Calculated properties

C₃N₂H₄I (space group C2/m), free-standing 2D crystal, thickness 1 layer
functional: r2SCAN+D3(BJ)
VBM depth below vacuum: 5.8 eV

YCuO3 (space group Pnma), (100) surface, 12.4 Å film
functional: TASK
VBM depth below vacuum: 5.8 eV

H₂S₂SeTh₂ (space group R3̄m), free-standing 2D crystal, 2-layer-thick film
functional: optB86b-vdW
VBM depth below vacuum: 7.2 eV

(001) BaCrO₄ surface (space group Cmcm), 11.9 Å thick film
functional: LDA+U
VBM depth below vacuum: 6.9 eV

HfS₂ (space group R3̄m), free-standing 2D crystal, 2-layer-thick film
functional: HSE06+D3
VBM depth below vacuum: 7.0 eV

(100) Fr₂NbRbTe₄ surface (space group I4̄2m), 9.2 Å thick film
functional: BEEF-vdW
remark: doubtful: the cells may differ in a second way, such as a distortion that only some of them made, so their differences needn't come from the stated change
VBM depth below vacuum: 4.9 eV

(100) Ca₂N₂Zn surface (space group I4/mmm), 3.6 Å thick film
functional: HSE06@PBE
VBM depth below vacuum: 2.7 eV

(010) AsIn₅N₂Sb₂ surface (space group Cm), 4.0 Å thick film
functional: HSE06
VBM depth below vacuum: 5.5 eV

In₂O₆SnSr, film, in (112̄0) orientation,, ~11 Å thick, indexed on the ordered crystal's axes
functional: HSE06
VBM depth below vacuum: 7.5 eV

RbLi2F3 (space group I4/mmm), (100) surface, 9.6 Å film
functional: WC
VBM depth below vacuum: 6.8 eV

Ga₄In₂SeTe₅, free-standing 2D crystal
functional: r2SCAN+D4
remark: doubtful
VBM depth below vacuum: 5.3 eV

Ga5N2As2Sb (space group R3m), (11-20) surface, 7.4 Å film
functional: TM
VBM depth below vacuum: 4.9 eV